Computed values

At the DFT (PBEsol) level, neutral Li at an interstitial site in GaSb-I (32 atoms/cell) shows a maximum host-atom displacement Δr_max of 0.088 Å. According to DFT (PBEsol), a neutral Nb self-interstitial in NbSiC2 in P63mc (32 atoms/cell) has a maximum host-atom displacement Δr_max of 1.625 Å. At the r2SCAN meta-GGA level, neutral H at an interstitial site in β-Ti3Au in Pm-3n (32 atoms/cell) shows a maximum host-atom displacement Δr_max of 0.059 Å. At the DFT (PBE) level, a neutral Li self-interstitial in Li6LaYBi4 in P2/m (24 atoms/cell) shows a maximum host-atom displacement Δr_max of 0.449 Å. According to r2SCAN meta-GGA, a neutral Ti self-interstitial in WTiC2 in P-6m2 (32 atoms/cell) has a maximum host-atom displacement Δr_max of 0.141 Å. According to PBE+D3(BJ), a neutral Te interstitial in WTaSe3Te in P3m1 (24-atom cell) has a maximum host-atom displacement Δr_max of 2.950 Å. According to DFT (PBE), a neutral O vacancy (site 4 of 6) in ordered Hf0.75Zr0.25O2 in Pmm2 (24 atoms/cell) has a maximum host-atom displacement Δr_max of 0.139 Å. According to PBE+D3(BJ), a neutral Ta self-interstitial in MoTaS4 in P-6m2 (24 atoms/cell) has a maximum host-atom displacement Δr_max of 0.186 Å. According to DFT (PBEsol), neutral O at an interstitial site in Al4Hf3C6 in R-3m (52 atoms/cell) has a maximum host-atom displacement Δr_max of 0.279 Å. At the rev-vdW-DF2 level, neutral Cu at an interstitial site in ordered W0.5Mo0.5Se0.5Te1.5 in P3m1 (24 atoms/cell) shows a maximum host-atom displacement Δr_max of 0.127 Å. According to DFT (PBEsol), neutral B at an interstitial site in tetrataenite (NiFe) (32 atoms/cell) has a maximum host-atom displacement Δr_max of 0.147 Å. According to r2SCAN+rVV10, neutral F at an interstitial site in Ge2BiSbTe5 in R3m (36 atoms/cell) has a maximum host-atom displacement Δr_max of 1.215 Å. At the PBE+D3(BJ) level, a neutral Se self-interstitial in BiSbSeTe2 in P1 (30 atoms/cell) shows a maximum host-atom displacement Δr_max of 0.811 Å. According to DFT (PBE), neutral Cu at an interstitial site in rocksalt SnTe (32 atoms/cell) has a maximum host-atom displacement Δr_max of 0.202 Å. According to PBE+D3(BJ), a neutral Al interstitial in Al2TeSe in R3m (28-atom cell) has a maximum host-atom displacement Δr_max of 0.333 Å. According to DFT-LDA, neutral F at an interstitial site in CeO2 in I41/amd (30 atoms/cell) has a maximum host-atom displacement Δr_max of 0.483 Å. At the DFT (PBEsol) level, a neutral O self-interstitial in theta-Al2O3 (30 atoms/cell) shows a maximum host-atom displacement Δr_max of 0.328 Å. According to r2SCAN meta-GGA, a neutral Cu interstitial in Al2S3 in Cc (30-atom cell) has a maximum host-atom displacement Δr_max of 0.126 Å. According to DFT (PBEsol), neutral N at an interstitial site in Ti2Ag in I4/mmm (+2% biaxial strain in the (001) plane, 27-atom supercell) has a maximum host-atom displacement Δr_max of 0.305 Å. At the r2SCAN+rVV10 level, a neutral Sn self-interstitial in ordered Sn0.2Ge0.8Se0.2Te0.8 in Cm (30 atoms/cell) shows a maximum host-atom displacement Δr_max of 1.764 Å. At the rev-vdW-DF2 level, neutral O at an interstitial site in GeSb2Se4 in R3m (28 atoms/cell) shows a maximum host-atom displacement Δr_max of 0.524 Å. According to DFT (PBE), neutral O at an interstitial site in AlN in Fm-3m (32 atoms/cell) has a maximum host-atom displacement Δr_max of 0.633 Å. According to PBE+D3(BJ), a neutral H interstitial in 1T-HfS2 in P-3m1 (under +3% of biaxial strain in the (0001) plane, 27-atom cell) has a maximum host-atom displacement Δr_max of 0.139 Å. At the r2SCAN meta-GGA level, a neutral N interstitial in chalcopyrite BeSiN2 in I-42d (32-atom cell) shows a maximum host-atom displacement Δr_max of 0.832 Å.